Simulation summary

We ran r2SCAN with HSE06 band edges on ZnBe3Te4 (P-43m) and found that its p-type pinning energy E_pin(p) − E_VBM is -0.77 eV and its n-type pinning energy below the conduction band minimum is 0.82 eV. We ran r²SCAN on a neutral Na vacancy (VNa) in weberite Na2CuGaF7 (4e (0, 0.23, 0.25), Na-rich environment) and found that its formation energy E_f is 4.13 eV. When the (10-10) TaMnGe surface (P-62m) (terminated by a half layer of Mn over TaMnGe) is calculated with r²SCAN, the workfunction is 4.04 eV. We ran r²SCAN on a vacancy of Be next to interstitial H in wurtzite BeO (P63mc) and found that its pair binding energy (positive = bound) for V_Be× + H_i• → (V_Be–H_i)• is 2.14 eV, its pair binding energy (positive = bound) for V_Be′ + H_i• → (V_Be–H_i)× is 2.99 eV, its pair binding energy (positive = bound) for V_Be′′ + H_i• → (V_Be–H_i)′ is 3.88 eV and its pair binding energy (positive = bound) for V_Be′′ + H_i′ → (V_Be–H_i)′′′ is -0.92 eV. We ran r²SCAN on the (331) Lu2Sn2O7 surface (Fd-3m) (terminated by O over O and Lu3SnO4 and, on the other side, terminated by 2 O over O) and found that its surface energy γ̄ (mean of top and bottom surfaces) is 1.56 J m⁻² and its average isotropic surface stress (positive = tensile) is 2.4 N/m. We ran r²SCAN on the (110) surface of AgSnF5 (C2/c) (ending in Ag over F, from the bulk band edges) and found that its valence band maximum below the vacuum level is 7.29 eV. When the (001) YSi surface (Pnma) (terminated by YSi over YSi) is calculated with r²SCAN, the specific surface energy is 1.31 J m⁻². When the (103) Ba2MnZn2As2O2 surface (I4/mmm) (terminated by a half layer of MnO over Ba) is calculated with r²SCAN, the tensile surface stress τ averaged over in-plane directions is 1.0 N/m. We ran r²SCAN on the (001) Ti3CN2 surface (Immm) (terminated by a half layer of TiC over TiN) and found that its tensile surface stress τ averaged over in-plane directions is 1.5 N/m. When the (110) D03 Fe3Co surface (terminated by Fe3Co over Fe3Co) is calculated with r²SCAN, the specific surface energy is 2.60 J m⁻². When a complex of an As vacancy and substitutional O on the As site (VAs–OAs) in AlAs is calculated with r²SCAN (remark: the host may rearrange around O_As–v_As(-1); O_As–v_As can rearrange into a lower defect), the pair binding energy (positive = bound) for O_As× + V_As′ → (O_As–V_As)′ is 1.24 eV. We ran r2SCAN with HSE06 band edges on Ga on Ge's site in zinc-blende GeSi (F-43m) (in the growth that favours it most) and found that its formation energy for EF in the middle of the band gap is 0.22 eV. When N on O's site next to a vacancy of O in InGaZnO4 (P2/m) (an ordered alloy) is calculated with HSE06 (remark: N_O–v_O(+6) may not be converged), the μ_spin(q = +6) is 1 μB. When aluminum dissolved at low concentration in CaF2-type NiSi2 is calculated with r²SCAN (remark: it replaces Si; with a chemical potential of -0.1 eV for the replaced atom), the solution energy referenced to the solute's elemental chemical potential is -1.03 eV. We ran r2SCAN with HSE06 band edges on interstitial H in AgAlO2 (Pna21) and found that its (0/1+) defect level above the top of the valence band is 2.32 eV and its (0/1+) defect level below the bottom of the conduction band is 0.07 eV. When Sr on the Y site (SrY) in Sr2YSbO6 (P21/c) (under the most favorable growth conditions for the defect) is calculated with r2SCAN with HSE06 band edges, the formation energy for EF in the middle of the band gap is -0.17 eV. We ran r2SCAN with HSE06 band edges on a C interstitial defect (C_i) in monoclinic HfO2 (remark: further charges may be stable) and found that its (2+/4+) defect level above the top of the valence band is 1.97 eV, its (2+/4+) defect level below the bottom of the conduction band is 3.72 eV, its (1+/2+) defect level above the top of the valence band is 3.30 eV, its (1+/2+) defect level below the bottom of the conduction band is 2.39 eV and its (0/1+) defect level below the bottom of the conduction band is 2.16 eV. When a Ba vacancy (VBa) in B1 BaTe (under the most favorable growth conditions for the defect) is calculated with r2SCAN+rVV10 with HSE06 band edges, the formation energy for EF in the middle of the band gap is 1.54 eV. When the (001) La2MgPd4Al3 surface (P-4m2) (terminated by La over Al) is calculated with r²SCAN, the workfunction is 2.22 eV. We ran r2SCAN with HSE06 band edges on substitutional vanadium on the Sb site in double perovskite Sr2SmSbO6 (remark: further charges may be stable) and found that its number of unpaired electrons in the +2 charge state is 0.00, its number of unpaired electrons in the 0 charge state is 0.00, its number of unpaired electrons in the -1 charge state is 1 and its number of unpaired electrons in the -2 charge state is 2. When a native O interstitial (O_i) in AgNb3O8 (Ibam) is calculated with HSE06, the (0/1+) defect level above the top of the valence band is 0.75 eV, the (0/1+) defect level below the bottom of the conduction band is 2.29 eV, the (2−/0) defect level above the top of the valence band is 1.83 eV and the (2−/0) defect level below the bottom of the conduction band is 1.21 eV. We ran r²SCAN on a neutral Ga vacancy in BiGaO3 (Pcca) (Ga-rich) and found that its E_f (unrelaxed) is 10.35 eV and its total moment difference (final − initial) is 1 μB. When Li_i diffusion in ZrO2 (monoclinic, 1+ charge state) is calculated with HSE06 (remark: this method missed its lab check), the migration energy barrier Em within the (1 0 0) plane is 1.08 eV. When Zr_i diffusion in Si (neutral charge state, unpaired electrons: 2) is calculated with r²SCAN (remark: At the lowest form or the saddle a carrier is only weakly bound, and spreads over much of the supercell), the migration energy barrier for 3D percolation is 2.33 eV.